First-principles data

RPBE ΔSCF on r2SCAN+rVV10 geometries gives a surface Co atom (bonded to 7 Si, and to Cl of the adsorbate; 0.5 Å below the adsorbate-free surface's top heavy atom) beside reacted Si2Cl6 (split into Cl5Si2 (on Co) and Cl (on Co and Si)) on (111)-oriented CoSi2 with a bare surface ending in the atomic planes Si, Co, Si (adsorbed at a surface density of 0.91 × 10¹⁴ per cm²) (remark: its lab check passed, but had no case like this; other products may be lower) a Co 2p3/2 CLS relative to the substrate component of -0.30 eV. r2SCAN ΔSCF on r2SCAN+rVV10 geometries gives a surface Co atom (bonded to 9 Co, and to C and W of the adsorbate; level with the adsorbate-free surface's top heavy atom; one of 2 alike) beside reacted W(CO)6 (split into C5O5W (on Co) and CO (on Co)) on bare Co(0001) surface (adsorbed at a surface density of 1.19 × 10¹⁴ per cm²) (remark: its lab check passed, but had no case like this; other products may be lower; about the mean of a spin-split line) a Co 2p3/2 CLS relative to the substrate component of -0.05 eV, an initial-state part of BE(Co 2p3/2) − BE(substrate Co 2p3/2) of -0.09 eV and a final-state contribution to the Co 2p3/2 core-level shift relative to the substrate peak of 0.04 eV.